Simulation summary

tetragonal Co$_{2}$NiCu (I4/mmm) | PET-OMat-S (machine-learned potential) (remark: without LO-TO splitting) | ω$_{max}$(Γ) 265 1/cm
tetragonal MnFeCo$_{3}$Ni$_{3}$ (P4mm) | MACE-MPA-0 (machine-learned potential) (remark: without LO-TO splitting) | ω$_{max}$(Γ) 250 1/cm
lonsdaleite (carbon) (P6$_{3}$/mmc), -2% (0001) biaxial strain | LCBOP (force field) (remark: without LO-TO splitting) | ω$_{max}$(Γ) 1334 1/cm; vs experiment: unstrained C (diamond, Fd-3m): highest zone-centre phonon = 1332 cm⁻¹ (single crystal, Raman)
Cd7S5Se2 (I-4m2) | PET-OMAD-S (machine-learned potential) (remark: without LO-TO splitting) | ω$_{max}$(Γ) 280 1/cm